crystal & symmetry & case & method & average DOS within approximately ±0.2 eV of the Fermi level [states/eV per atom] \\
\hline
Bi2VZr3Ti3 & P-62m & in the unit cell of Hf3Zr3VBi2 & SOGGA & 1.002 \\